Calculated properties

1. Cu2GeSeS2 in Cc: r2SCAN meta-GGA mixing energy relative to Cu2GeSe3 and Cu2GeS3 in the Cc structure 11.47 meV/atom
2. Cu4Ge2SeS5 in P1: DFT (PBEsol) mixing energy relative to Cu2GeSe3 and Cu2GeS3 in the Cc structure 7.350 meV/atom